Calculated properties

Compound, Space group, Method, Shear modulus (Hill average) [GPa], Young's modulus (Hill average) [GPa], Highest zone-centre vibration of the computed cell [cm⁻¹], Energy of mixing from NaMgSb and KMgSb in the P4/nmm structure [meV/atom], Poisson's ratio (Hill average), Longitudinal speed of sound in a polycrystal [km/s]
Mg4Na3KSb4, I4mm, GGA-PBEsol, 14.71, 37.47, 285.1, 9.313, 0.274, 3.729